Simulation summary

Formula  Space group  System  measured  Functional  Remark  Result
AgInS₂  Pna2₁, No. 33  In-site Co  -  r2SCAN, against HSE06's band edges  -  defect donor level below the conduction band edge 1.43 eV; acceptor CTL w.r.t. VBM 0.81 eV; min(ET − EV, EC − ET) for the deepest defect level 0.80 eV
MnVO₃-II  -  -  -  HSE06  -  theoretical energy gap 1.93 eV
Ho₂Ni₂Pb (0 1 0)  Cmmm, No. 65  -  -  RPA, on RPBE's structures  -  adsorption energy of CO in the random phase approximation -1.75 eV
BaAgSeF  P4/nmm, No. 129  -  -  r2SCAN+rVV10  -  net spin moment 0.00 μ_B/atom
La₈Ni₁₆Zn₈Al₃₂C  Fmmm, No. 69  no spin  -  r2SCAN  -  ΔHf -0.53 eV per atom
NiZnGa₄  I4/mcm, No. 140  -  -  r2SCAN  -  net spin moment 0.00 μ_B/atom
Ti₂ReB₂ (2 0 1)  P4/mbm, No. 127  -  -  r2SCAN  on (201), with the saddle 0.76 eV below the gas  r2SCAN H₂O(g) dissociative chemisorption barrier 0.00 eV
CaZr₂Ir₂  I4/mmm, No. 139  -  -  r2SCAN  -  density ρ 9.00 g/cc; formation energy ΔEcp relative to the most competing phases 1 meV per atom; cohesive energy 6.31 eV per atom; N(EF) 0.70 per eV per atom
ordered Ba₀.₂Sr₀.₈O  I4/m, No. 87  -  -  r2SCAN  -  mean atomic volume 18.0 Å3/atom
mackinawite (FeS)  -  -  FeS (troilite, P-62c): formation enthalpy -100 kJ/mol (298.15 K)  r2SCAN+rVV10  -  ΔHf -0.53 eV per atom
scheelite ZrGeO₄ (0 0 1)  -  slab: large  -  the study of adsorption in HSE06 (starting from r2SCAN's structures)  -  H₂O adsorption energy (HSE06) -0.82 eV; NH₃ adsorption energy (HSE06) -0.90 eV; HSE06-calculated ΔΔE_ads(H₂O − NH₃) 0.08 eV
YPd₆Ga₄  P6̄m2, No. 187  -  -  r2SCAN  -  mean atomic volume 16.2 Å3/atom
Au₂TiAl (1 1 0)  Fm3̄m, No. 225  -  -  r2SCAN  -  electron work function 4.62 eV
Ba₄Sn₁₁OsO₁₆ (0 0 1)  P1, No. 1  -  -  r2SCAN  may be polar  surface energy γ 0.40 J m⁻²
NiNb₂O₆ (1 1 0)  C2/c, No. 15  -  -  r2SCAN+U+rVV10  -  valence band maximum below the vacuum level 8.54 eV
Zr₆CN₂  P4₂/mnm, No. 136  -  -  r2SCAN  -  mean atomic volume 16.5 Å3/atom
MgCd₂S₃  Cmc2₁, No. 36  -  -  the study of doping limits (r2SCAN+rVV10, against HSE06's band edges)  -  EF − EV at the p-type doping limit 0.13 eV; depth of the n-type pinning level below the bottom of the conduction band -0.43 eV
RaSc₂O₄  Pnma, No. 62  -  -  HSE06  -  theoretical energy gap 4.62 eV
ScHf₄N₅  R3̄m, No. 166  interstitial C atom  -  r2SCAN  with one N atom pushed out of its site  binding energy (BE) of one additional C atom -4.08 eV; volume occupied by a single inserted C atom 11.9 Å³
Fe₄Ir (0 0 1)  I4/m, No. 87  -  -  r2SCAN  -  electron work function 3.99 eV
CrHf₁₅O₃₂ (1 0 0)  Cm, No. 8  -  -  r2SCAN  -  surface energy γ 1.31 J m⁻²
MgHfN2  I41/amd  (100) surface  -  r2SCAN  -  valence band maximum below the vacuum level 4.14 eV
stannite Cu₂HgSiTe₄  I4̄2m, No. 121  -  -  PBEsol  -  mean atomic volume 27.3 Å3/atom
ZrSi₂O₆  C2/c, No. 15  -  -  r2SCAN  -  STH level depth 2.42 eV; EST(h⁺) 0.85 eV